* strontium tungsten oxide (P2/c): PET-OMAD-S (machine-learned potential) Debye temperature from elastic constants 334.5 K
* CdV2O6 (Amm2): B3LYP calculated direct band gap 3.685 eV
* Hf2SnSe6 (P-3m1), +1.5% biaxial strain in the (0001) plane: PET-MAD-S 1.6+D3(BJ) (machine-learned potential) (remark: without LO-TO splitting) highest phonon wavenumber at q = 0 (without LO–TO splitting) 260 cm^-1
* Pt5In (P-62m): r²SCAN-L E_form -0.2 eV/atom
* Na4OBrI (I4mm): DFT-PBEsol elastic modulus C33 41.22 GPa, elastic modulus C44 8.60 GPa, Hill-averaged Poisson ratio 0.274, longitudinal sound speed in the polycrystalline material 3.565 km s⁻¹, transverse sound velocity v_t of the polycrystalline aggregate 1.988 km s⁻¹, Debye temperature from elastic constants 231.8 K
* KNaPbHgCl6 (R3): DFT (LDA) hole effective mass (harmonic mean over directions) 1.001 m₀
* KHg2BSe2S2 (Pmn2_1): DFT-PBEsol G_Hill 11.51 GPa, E_Hill 31.55 GPa, Hill-averaged Poisson ratio 0.370, longitudinal sound speed in the polycrystalline material 3.051 km s⁻¹, transverse sound velocity v_t of the polycrystalline aggregate 1.386 km s⁻¹, Debye temperature from elastic constants 162.8 K
* MgHgZn2S4 (R3m): optB88-vdW calculated direct band gap 0.923 eV
* PdPtSn2S8 (P-1), +2.4% biaxial strain in the (100) plane: rVV10 average volume per atom 22 Å³ per atom
* MoAl2 (Cmmm): DFT-HSE06 lowest zone-center optical phonon frequency (negative if imaginary) 146.2 cm^-1
* FePbF6 (Fm-3m): LDA+U D(E) averaged from about 0.2 eV below to about 0.2 eV above E_F 0.156 states/eV per atom, spin polarisation near the Fermi level -54.10 %, highest spin magnetic moment among all atomic sites 4.166 μB
* Rb4NaH5 (R-3m): DFT (LDA) (remark: doubtful: it includes the strain energy of another functional's geometry) E_form -0.2 eV/atom